First-principles data

AlN(0001), with OH on three in four of the top Al atoms and H2O on the rest, recoil ejection of Al(OH) from the surface, kick along the outward normal to the group Al(OH) as a whole, which has 3 Al-N bonds to the surface and whose Al lies 2.28 Å below the highest atom, 1.00 nm² cell at 0 K, one trajectory after a recoil of 12.62 eV; r2SCAN molecular dynamics (remark: may be off, as the trajectory didn't conserve energy well); largest displacement in the slab (as the Al(OH) comes clear) 0.54 Å
initially bare Ru(0001), then modified (added Cl: 5.3 per nm²), recoil ejection of RuCl from the surface, kick along the outward normal to the group fragment of 1 Ru and 1 Cl as a whole with ligands that it shared with its neighbours, which has 9 Ru-Ru and 2 Cl-Ru bonds to the surface and whose Ru lies 1.96 Å below the highest atom, 0.76 nm² cell at 0 K, one trajectory after a recoil of 9.321 eV; r2SCAN molecular dynamics; largest displacement in the slab (as the fragment of 1 Ru and 1 Cl comes clear) 0.40 Å
α-quartz SiO2(0001) with 9.7 nm⁻² of geminal silanols and 4.2 nm⁻² of added HCl, recoil ejection of H2O from the surface, single 7.016 eV recoil event, entire H2O fragment knocked perpendicularly away from the surface, initially held by 1 O–Si bond with its O atom 3.30 Å lower than the highest atom, lateral cell area 1.44 nm², 0 K; r2SCAN molecular dynamics (remark: may be off, as the trajectory didn't conserve energy well); largest displacement in the slab (as the H2O comes clear) 2.61 Å
initially bare Al(110), then modified (added Br: 1.1 per nm²), recoil ejection of AlBr from the surface, kick along the outward normal to the group AlBr as a whole, which has 7 Al-Al bonds to the surface and whose Al lies 2.32 Å below the highest atom, 0.90 nm² cell at 0 K, one trajectory after a recoil of 2.765 eV; r2SCAN molecular dynamics; largest displacement in the slab (as the AlBr comes clear) 0.14 Å
TiN(100) with 2 O substituted for each N at 8.4 per nm², from the bare surface, recoil ejection of TiO from the surface, TiO kicked as a unit along the outward surface normal, shared ligands included, bound by 3 Ti-O and 1 O-Ti bonds, Ti 0.61 Å below the topmost atom, 0.71 nm² supercell, T = 0 K, one 13.89 eV recoil trajectory; r2SCAN molecular dynamics; largest displacement in the slab (as the TiO comes clear) 1.59 Å